Simulation summary

1. tetragonal Ca4Cd2In2Te in I4/mmm, #139, wavelength: 800, thickness: 10: DFT-PBE least plasma energy over polarisations 1.69 eV, reflectance at 800 nm 71 %, plasmonic quality −ε1/ε2 at 800 nm 0.61, lightness L* 82, redness a* 4, yellowness b* 4
2. Cs2PtSb2 in Cmcm: r2SCAN+rVV10 theoretical least direct gap 1.00 eV
3. tetragonal Nb2MoSi2 in P4/mbm, #127: DFT-r2SCAN energy above competing phases 36 meV/atom
4. hexagonal K2Si4O9 in P6_3/m, #176: DFT-HSE06 theoretical band gap 6.64 eV
5. hexagonal MgAuSb in P6_3mc, #186: DFT-PBE net moment 0.00 μB per atom
6. hexagonal IrAl3 in P6_3/mmc, #194: DFT-r2SCAN phonon-limited resistivity at 300 K along the best direction in r2SCAN 23.77 μΩ cm
7. Bi4SnTe7 in P-3m1: rev-vdW-DF2 depth of the polar well 0.0 meV per atom, barrier to reversing the polarisation 0.0 meV per atom
8. monoclinic Li3Pt3H4 in P2/m, #10: DFT-r2SCAN density 10.93 g/cm³, energy above competing phases 30 meV/atom, cohesive energy 3.57 eV/atom, states at Fermi level 0.15 per eV per atom
9. orthorhombic CdGeN2 in Pna2_1, #33: G₀W₀@r2SCAN least direct gap by G0W0 from r2SCAN 2.32 eV, excess of the least direct gap over the band gap by G0W0 from r2SCAN 0.04 eV
10. Mg2PtO4 in Imma, temperature: 300, grain: 20: DFT-r2SCAN lattice thermal conductivity in its best direction at 300 K by the Boltzmann equation in r2SCAN 68.49 W/(m K), mean lattice thermal conductivity with one isotope of each element at 300 K by the Boltzmann equation in r2SCAN 44.65 W/(m K), share of the heat-carrying phonons' scattering that is by four-phonon collisions at 300 K by the Boltzmann equation in r2SCAN 3 %, free path beyond which half of the heat is carried at 300 K by the Boltzmann equation in r2SCAN 148.8 nm
11. tetragonal Zn6SiO8 in P-42m, #111: DFT-HSE06 theoretical band gap 3.29 eV
12. Cs2WO4 in R3m: DFT-r2SCAN (remark: without LO-TO splitting) top optical phonon 940 cm⁻¹